Computed values

r2SCAN+rVV10 predicts that C10H8Cl2CuN2 (P-1) has a bulk modulus B of 16 GPa.
DFT-r2SCAN gives La2Co3As4 (P-4m2) a worst-axis ρ0λ of 25.9 ×10⁻¹⁶ Ω m² and a spin polarisation of the current of 13 %.